First-principles data

| Compound | Symmetry | Case | Functional | Result | expt. |
|---|---|---|---|---|---|
| MgGaAlS4 | I-4 | - | r²SCAN | incompressibility 45 GPa | - |
| orthorhombic magnesium tellurite | Pbca | - | r²SCAN | magnetization M 0.00 Bohr magnetons per atom | - |
| tetragonal FeCo8 | I4/mmm | - | r²SCAN | calculated band-gap energy 0.00 eV | - |
| cubic WFe22B6 | F-43m | - | r²SCAN | G 95 GPa; E 243 GPa | - |
| trigonal AlGeTe3 | P-31m | - | a fit to the RPA's screening (on r2SCAN's bands) | inverse screening radius 1.17 Å⁻¹ | - |
| Sc2Ti2O7 | C2/m | - | HSE06, on the structure from r2SCAN | HSE06 electronic dielectric constant 3.95 | - |
| Co3Sn2 | Pnma | - | r²SCAN | formation energy 0.10 eV per atom | Co3Sn2 (NiAs type, P63/mmc): formation enthalpy -56.4 kJ/mol (298 K) |
| ilmenite-type magnesium metagermanate | - | temperature: 300 | HSE06+D3 | κ_L along c at 300 K (HSE06, phonon BTE) 16.91 W m⁻¹ K⁻¹ | - |
| rhombohedral Sc8HfN6(01-18) | R-3 | - | r²SCAN | vacuum work function 3.35 eV | - |
| Ba5Sb2O2 | P4/mmm | - | r2SCAN+rVV10 | density 5.36 g/cm3; ΔE vs. competing phases 42 meV atom⁻¹; E_coh 4.49 eV per atom | - |
| tetragonal InAlP2(1 1 2) | P-4m2 | - | r²SCAN | surface formation energy 0.86 J/m2 | - |
| orthorhombic La3Mg4Si4 | Immm | - | r²SCAN | ratio of the second-largest to the largest principal plasma energy 0.95; α_sol (flat surface) 52 %; daylight transmittance at a film thickness of 10 nm 26 %; localised surface plasmon Q factor (−ε_1/ε_2) for 633 nm light 0.00; reflectance (633 nm) 43 %; difference in %R between polarizations (λ = 633 nm) 5 points | - |